With LAK ΔSCF on r2SCAN geometries, we obtain for an O atom (of a hydroxyl; neighbours Ga at 2.11 Å (which has 5 O), Zn at 2.11 Å (6 O), In at 2.19 Å (5 O); H at 0.969 Å; 0.97 Å from the defect) at interstitial H (charge +1; as a hydroxyl; nearest metals Ga at 2.6 Å, In at 2.6 Å, Zn at 2.6 Å, Zn at 2.9 Å and Ga at 3.2 Å) in amorphous InGaZnO4 (remark: a learned potential made the glass; includes a lasting rearrangement of the glass; without the cell's charged background, about 0.2 eV higher per unit of positive charge) a core-level O 1s binding-energy shift (relative to its element's mean in the defect-free film) of 1.54 eV.